Calculated properties

| crystal | symmetry | system | method | remark | result |
|---|---|---|---|---|---|
| ilmenite sodium bismuthate(01-12) | - | against: water | r2SCAN+rVV10 | - | semilocal ionization energy 7.36 eV; electron affinity at the semilocal level 5.64 eV |
| SrSe3 | P-421m | - | DFT (r2SCAN) | - | mean atomic volume 26 Å3/atom |
| monoclinic Al4Ni13O28Sb2Si2 | C2/m | - | r2SCAN+U | the magnetic order is undecided | magnetic moment 0.3 μB/atom |
| tetragonal As2Ca2PPt7Ti | I-4m2 | - | DFT (r2SCAN) | - | mean atomic volume 18 Å3/atom |
| hexagonal NTiZr2(20-23) | P63/mmc | - | DFT (r2SCAN) | - | surface energy γ 1.8 J/m2 |
| hexagonal CuGdIn | P-62m | - | DFT (r2SCAN) | - | max. atomic moment 7.21 μ_B; μ_0M_s 1.40 T; magnitude of the spin polarization at the Fermi level 21 %; E(lowest non-FM order) − E(FM) 7 meV per magnetic atom |
| monoclinic Al2Fe8Si | C2/m | - | DFT (r2SCAN) | - | degree of elongation of the equilibrium particle shape 1.02; particle flatness (Wulff model) 1.05; dominant facet family's share of the equilibrium crystal shape (ECS) area 22 %; mean surface energy of the equilibrium morphology 2.162 J/m2; E_form (5 nm NP) 0.034 eV atom⁻¹; Wadell sphericity of the Wulff polyhedron 0.96 |
| triclinic As8Ge15P24SiZn16 | P1 | - | r2SCANh | - | computed band gap including spin-orbit coupling 1.82 eV; density ρ 4.46 g cm⁻³; energy relative to competing phases 4 meV atom⁻¹ |
| Cu2CdGeSeS3 | Cm | interstitial Al | r2SCAN, against HSE06's band edges | - | donor CTL below the CB minimum 0.24 eV; EA − EV 1.17 eV; deepest defect transition level, from the nearer of the VBM and CBM 0.57 eV |
| monoclinic Ga2O6Ti7 | C2/m | - | DFT (r2SCAN) | - | density ρ 5.34 g cm⁻³; energy relative to competing phases -12 meV atom⁻¹; crystal binding energy relative to isolated atoms 6.04 eV atom⁻¹; density of states at the Fermi level 0.34 per eV per atom |
| ZnBeSi2N4 | Pc | (230) surface | DFT (r2SCAN) | may be polar | surface energy γ 2.5 J/m2 |
| tetragonal Cd3Mg2Se5 | I-4m2 | - | derived from a search for surface states (r2SCAN+rVV10) | may differ on a face or cut of like energy | surface-to-bulk band gap ratio (semilocal DFT) 95 % |